Computed values

r²SCAN gives potassium holmium sulfide (KHoS2) [R-3m, No. 166] an energy of the next band above the CBM at the same k-point, relative to the CBM of 2.95 eV, a minimum splitting between the top two valence bands near the VBM of 0.00 eV, a mh* along the lightest direction of 0.61 m0, a maximum eigenvalue of the hole effective-mass tensor of 4.15 m0, a depth of the highest opposite-spin valence state below the valence band maximum of 0.00 eV and an energy separation to the next band at the valence band maximum of 0.00 eV.

r²SCAN gives the neutral O vacancy (VO) in yttrium iridium oxide (YIrO4) [P21/c, No. 14] a change in net magnetic moment per vacancy of 0.00 μ_B.

HSE06+D3 gives copper beryllium gallium selenide (CuBeGaSe3) [C2221, No. 20] a net spin moment of 0.00 μ_B/atom.

r²SCAN predicts that Cs2SeS (110) [P21/c, No. 14] has a γ_surf of 0.13 J/m^2.

r²SCAN gives the (311) surface of Zr5O2N [C2/c] a r2SCAN molecular adsorption energy of H2 of -0.48 eV.

r²SCAN gives Li2Sn2Se3 [P-1] an E_form of -0.81 eV per atom.

r²SCAN gives the (110) surface of LuY2O2Se2Br [I4mm] (remark: on (110), next to O and Y) a H2 dissociation barrier starting from the gas-phase molecule at the r2SCAN level of 0.057 eV, a r2SCAN activation energy for dissociation of adsorbed H2 of 0.26 eV, a TS energy for H2 bond scission calculated with the r2SCAN meta-GGA of 0.06 eV and a r2SCAN final-state (FS) energy of H2 split into neighbouring adsorbates of -0.66 eV.

r²SCAN gives the neutral Zn vacancy (VZn) in magnesium cadmium zinc selenide (Mg2CdZnSe4) [Pmn21, No. 31] a change in net magnetic moment per vacancy of 0.00 μ_B.